DFT results

According to HISS, a near-interface V_Si at SiO2/4H-SiC(1-100) (5.5 Å into the 4H-SiC from interface 1, at a site bonded to 4 C) (remark: one site in one model; shallow levels aren't counted; the defect moves or rebonds away from this site) has a trap charge state in equilibrium with E_F at E_v of 4H-SiC of 2 e and a lowest-formation-energy charge state at the 4H-SiC conduction band minimum of -3 e.